Simulation summary

## RuCo3Cu2 in Pmmm
MACE-MPA-0 (machine-learned potential) results
frequency of the lowest Γ-point optical mode (negative values denote imaginary frequencies): 78.35 1/cm

## 1T-RhTe2
DFT-PBE results
frequency of the lowest Γ-point optical mode (negative values denote imaginary frequencies): 109.6 1/cm